Calculated properties

An O atom (neighbours Zn at 1.90 Å (which has 4 O), Zn at 2.01 Å (4 O), In at 2.09 Å (5 O), In at 2.12 Å (6 O); 3.67 Å from the defect) at an O vacancy holding one H (charge +1; as H on metal; the missing O was bonded to 2 Ga and 2 Zn; nearest metals Zn at 1.7 Å, Ga at 1.7 Å, Ga at 2.3 Å, Zn at 2.6 Å and Zn at 3.6 Å) in amorphous InGaZnO4 was studied in HSE06 on r²SCAN geometries (remark: such values missed their lab check; a learned potential made the glass), where its electric quadrupole coupling constant C_Q of the O-17 nucleus equals 1.20 MHz and its quadrupolar asymmetry parameter η_Q equals 0.84.

An O atom (bonded to 3 In and 1 Zn; 2.80 Å from the defect) at an O vacancy holding two H (charge 0; as two H on metals; the missing O was bonded to 2 In and 2 Zn; nearest metals Zn at 1.9 Å, In at 2.1 Å, In at 2.2 Å, Zn at 3.0 Å and Zn at 3.3 Å) in amorphous indium zinc oxide with an atomic In:Zn ratio of 1:2 was studied in HSE06 on r²SCAN geometries (remark: such values missed their lab check; a learned potential made the glass), where its electric quadrupole coupling constant C_Q of the O-17 nucleus equals 2.61 MHz.

Within LAK on r²SCAN geometries, an O atom (bonded to 3 In and 1 Zn; 3.50 Å from the defect) at an O vacancy (charge 0; the missing O was bonded to 2 In, 1 Ga and 1 Zn; nearest metals Zn at 1.4 Å, In at 2.3 Å, In at 2.4 Å, Ga at 2.4 Å and Zn at 3.5 Å) in In-Ga-Zn oxide (amorphous, 2:1:1 metal atomic ratio) (remark: such values missed their lab check; a learned potential made the glass; it may ionize in a larger cell) is found to have an electric quadrupole coupling constant C_Q of the O-17 nucleus of 2.28 MHz.

Within LAK on r²SCAN geometries, an O atom (bonded to 1 In, 1 Ga and 1 Zn; 1.95 Å from the defect) at interstitial H (charge +1; as a hydroxyl; nearest metals Ga at 2.3 Å, Zn at 2.4 Å, Ga at 2.7 Å, Zn at 2.9 Å and Ga at 3.6 Å) in In-Ga-Zn oxide (amorphous, 1:1:2 metal atomic ratio) (remark: such values missed their lab check; a learned potential made the glass) is found to have an electric quadrupole coupling constant C_Q of the O-17 nucleus of -3.56 MHz.

An O atom (bonded to 1 In and 3 Zn; 2.80 Å from the defect) at an O vacancy holding two H (charge 0; as two H on metals; the missing O was bonded to 4 Zn; nearest metals Zn at 1.9 Å, Zn at 2.0 Å, Zn at 2.1 Å, Zn at 2.1 Å and Zn at 3.7 Å) in In-Ga-Zn oxide (amorphous, 1:1:4 metal atomic ratio) was studied in HSE06 on r²SCAN geometries (remark: such values missed their lab check; a learned potential made the glass; includes a lasting rearrangement of the glass), where its electric quadrupole coupling constant C_Q of the O-17 nucleus equals -1.54 MHz.